First-principles data

1. initially bare Ir(100), after adsorbing 20.4 O per nm², 1.18 nm² cell: r²SCAN+rVV10 (remark: a rebuilt layer, which a real surface needn't reach; from a provisional projection; r2SCAN+rVV10's magnetism here may be an artefact; this coverage is unstable against its neighbours, or a lower structure was missed) baseline mean ICOHP per surviving Ir–Ir back bond, prior to modification, surface Ir that goes on to bond 1 added O -1.46 eV, final-state average ICOHP of the unbroken back bonds to Ir of surface Ir atoms having 1 added O neighbors -1.49 eV